When MgPb4S4Se [R3m, rhombohedral] is calculated with r²SCAN, the formation energy from the elements is -0.8 eV per atom.
We ran HSE on Ga6N3P2As [Pmm2, orthorhombic] (remark: doubtful: it includes the strain energy of another functional's geometry) and found that its formation energy from the elements is -0.3 eV per atom.
We ran r²SCAN on MnNi6Zn [P4/mmm, tetragonal] and found that its formation energy from the elements is -0.2 eV per atom.
When HgBe4S3Se2 [Imm2, orthorhombic] is calculated with MS-PBEl (remark: doubtful: it includes the strain energy of another functional's geometry), the formation energy from the elements is -0.8 eV per atom.
When AsS2 [C2/m, monoclinic] is calculated with RPA@r2SCAN (remark: doubtful: it includes the strain energy of another functional's geometry), the formation energy from the elements is -0.1 eV per atom.
We ran r²SCAN on TaAu3 [Pmmn, orthorhombic] and found that its formation energy from the elements is 0.0 eV per atom.
When Rb2KCu3P2 [R-3m, rhombohedral] is calculated with vdW-DF3-opt2, the formation energy from the elements is -0.3 eV per atom.
We ran GGA-PBEsol on In4N2PSb [Amm2, orthorhombic] and found that its formation energy from the elements is 0.2 eV per atom.
We ran PET-MAD-S 1.6 (machine-learned potential) on Sn6Si3C [R3m] and found that its formation energy from the elements is 0.4 eV per atom.
When CsCdCl2Br [P4/mmm, tetragonal] is calculated with GGA-PBEsol, the formation energy from the elements is -1.5 eV per atom.
When HfTiAsP [P63mc, hexagonal] is calculated with OFR2, the formation energy from the elements is -1.2 eV per atom.
We ran r²SCAN on Fe3SiO [Cmcm, orthorhombic] and found that its formation energy from the elements is -0.4 eV per atom.